First-principles data

Ni$_3$PtCu (space group C2/m); r2SCAN meta-GGA; DOS at E$_F$ with SOC: 0.93 per eV per atom; binding energy per atom relative to free atoms (SOC included): 4.52 eV per atom
HfZr4Zn3 (space group P4/mmm); r2SCAN meta-GGA; DOS at E$_F$ with SOC: 0.68 per eV per atom; binding energy per atom relative to free atoms (SOC included): 4.32 eV per atom
BaPdAgSn$_2$ (space group I-4m2); r2SCAN meta-GGA; DOS at E$_F$ with SOC: 0.48 per eV per atom
antiperovskite Fe$_3$SnN (space group Pm-3m); r2SCAN meta-GGA; DOS at E$_F$ with SOC: 0.59 per eV per atom
Rh$_2$IrIn$_4$ (space group R-3m); r2SCAN meta-GGA; DOS at E$_F$ with SOC: 0.49 per eV per atom
Mg$_3$Sn$_7$ (space group C2/m); r2SCAN meta-GGA; DOS at E$_F$ with SOC: 0.46 per eV per atom
Ta$_6$NbMo$_2$ (space group C2/m); r2SCAN meta-GGA; DOS at E$_F$ with SOC: 0.97 per eV per atom
HfZrFe (space group C2/m); r2SCAN meta-GGA; DOS at E$_F$ with SOC: 0.79 per eV per atom; binding energy per atom relative to free atoms (SOC included): 5.39 eV per atom
Pd$_2$Pt$_3$Sn$_2$ (space group C2/m); r2SCAN meta-GGA; DOS at E$_F$ with SOC: 0.43 per eV per atom
Cu$_3$Pt$_3$Te$_8$ (space group R-3m); r²SCAN+rVV10; DOS at E$_F$ with SOC: 0.54 per eV per atom
Ba$_2$Pd$_6$CuSb (space group C2/m); r2SCAN meta-GGA; DOS at E$_F$ with SOC: 0.34 per eV per atom
UCoB$_4$ (space group Pbam); r2SCAN meta-GGA; DOS at E$_F$ with SOC: 0.44 per eV per atom
Ni$_3$AuSb$_8$ (space group R-3); r2SCAN meta-GGA; DOS at E$_F$ with SOC: 0.33 per eV per atom
Pd$_8$Au$_2$S (space group P-1); r2SCAN meta-GGA; DOS at E$_F$ with SOC: 0.51 per eV per atom
Y$_2$RhIr (space group Fm-3m); r2SCAN meta-GGA; DOS at E$_F$ with SOC: 0.33 per eV per atom; binding energy per atom relative to free atoms (SOC included): 5.83 eV per atom
Hf2ZrNi2 (space group P4/mbm); r2SCAN meta-GGA; DOS at E$_F$ with SOC: 0.86 per eV per atom; binding energy per atom relative to free atoms (SOC included): 5.69 eV per atom
Cs$_3$Pu$_2$Br$_7$ (space group Cmmm); r²SCAN+rVV10; DOS at E$_F$ with SOC: 0.23 per eV per atom
CePtAl$_5$ (space group P4/mmm); r2SCAN meta-GGA; DOS at E$_F$ with SOC: 0.46 per eV per atom
Sr$_2$MgIr$_4$Ga$_3$ (space group P-4m2); r2SCAN meta-GGA; DOS at E$_F$ with SOC: 0.31 per eV per atom
Ir$_8$Pd (space group I4/mmm); r2SCAN meta-GGA; DOS at E$_F$ with SOC: 1.04 per eV per atom
Ti5AuGa2 (space group I4/mcm); r2SCAN meta-GGA; DOS at E$_F$ with SOC: 0.64 per eV per atom
Mn$_2$Pd$_6$Pt (space group C2/m); r2SCAN meta-GGA; DOS at E$_F$ with SOC: 0.85 per eV per atom
Ta4MoS8 (space group P-3m1); r²SCAN+rVV10; DOS at E$_F$ with SOC: 0.44 per eV per atom
BaMnIrAs$_2$ (space group I-4m2); r2SCAN meta-GGA; DOS at E$_F$ with SOC: 0.46 per eV per atom